DFT results

Calculations on LiSnAs [#166] with G0W0 from HSE06 with spin-orbit coupling yield an inversion energy by G0W0 (negative if inverted) of 0.07 eV, a margin of the class by G0W0 of 0.07 eV and a lasting inversion energy by G0W0 of 0.07 eV. Calculations on Ti3W5Ru2 [#123] with r2SCAN yield an energy of formation of -0.36 eV per atom.